We ran HSE06 on r2SCAN geometries on a Ga atom (bonded to 4 O; 2.62 Å from the defect) at an O vacancy holding one H (charge +1; as H on metal; the missing O was bonded to 3 Ga; nearest metals Ga at 1.9 Å, Ga at 1.9 Å, Ga at 2.6 Å, In at 3.2 Å and Ga at 3.3 Å) in amorphous In-Ga oxide (In:Ga = 1:2) (remark: such values missed their lab check; a learned potential made the glass) and found that its C_Q (e²qQ/h) of ⁷¹Ga is 14.3 MHz. We ran DFT (r2SCAN) on a Ga atom (bonded to 4 O; 3.13 Å from the defect) at an O vacancy (charge 0; the missing O was bonded to 3 Ga; nearest metals Ga at 1.4 Å, Ga at 1.7 Å, Ga at 2.1 Å, Ga at 3.1 Å and Ga at 3.6 Å) in amorphous indium gallium oxide with an atomic In:Ga ratio of 1:5 (remark: such values missed their lab check; a learned potential made the glass) and found that its C_Q (e²qQ/h) of ⁷¹Ga is -15.8 MHz and its electric field gradient asymmetry parameter is 0.09. When a Ga atom (bonded to 4 O at 1.81 to 1.91 Å) in amorphous gallium zinc oxide with an atomic Ga:Zn ratio of 5:1 (defect-free, quenched sample 6) is calculated with LAK on r2SCAN geometries (remark: such values missed their lab check; a learned potential made the glass), the C_Q (e²qQ/h) of ⁷¹Ga is 26.4 MHz. We ran HSE06 on r2SCAN geometries on a Ga atom (bonded to 4 O; 3.98 Å from the defect) at interstitial H (charge -1; as H on metal; nearest metals Ga at 1.6 Å, In at 2.1 Å, Zn at 2.9 Å, Zn at 3.4 Å and Zn at 3.4 Å) in amorphous In-Ga-Zn oxide (In:Ga:Zn = 1:2:1) (remark: such values missed their lab check; a learned potential made the glass; usually not the lowest form at this charge; includes a lasting rearrangement of the glass) and found that its C_Q (e²qQ/h) of ⁷¹Ga is 14.3 MHz.